[HSE06] hexagonal Cu₅Ag (space group P6̄m2): formation energy per atom = 0.07 eV/atom
[MS-PBEl] hexagonal La₂CdCuSi₂ (space group P6̄m2): calculated band gap = 0.00 eV